DFT results

[HSE06 hybrid DFT] TiV2SiC4 (space group P3m1): volume = 11.3 Å³/atom